First-principles data

According to revTPSS, trigonal discandium carbide (P-3m1) (remark: doubtful: it includes the strain energy of another functional's geometry) has a ΔHf of -0.52 eV/atom.

At the r2SCAN+D3(BJ) level, orthorhombic yttrium fluorosulfide (Pnma) ((001)-plane biaxial strain: -1%) (remark: without LO-TO splitting) shows a maximum zone-center phonon frequency (no LO-TO splitting) of 476 cm-1.

At the B1WC level, tetragonal AlBN2 (P-4m2) (at p = 10 GPa) shows a calculated Eg (direct) of 4.316 eV.

According to MACE-MPA-0+D3(BJ) (machine-learned potential), Hf2Sn3S10 (P-3m1) (+3.6% shear strain between [11-20] and [0001]) has a lowest Γ-point phonon frequency excluding acoustic modes (imaginary reported as negative) of 12.83 cm-1.

According to DFT-HSE06, hexagonal PtSn ((11-20)-plane biaxial strain: +1.6%) (remark: without LO-TO splitting) has a maximum zone-center phonon frequency (no LO-TO splitting) of 179 cm-1.

According to DFT-PBEsol, orthorhombic TaNb4Mo (Cmmm) (remark: without LO-TO splitting) has a maximum zone-center phonon frequency (no LO-TO splitting) of 236 cm-1.

According to DFT-PBEsol, tetragonal Ba2Sr2As2O (I4/mmm) has a ΘD (elastic) of 261.4 K.

At the DFT-HSE06 level, triclinic ordered LiVSe2.5S0.5 (P1) shows a ΔHf of -0.74 eV/atom.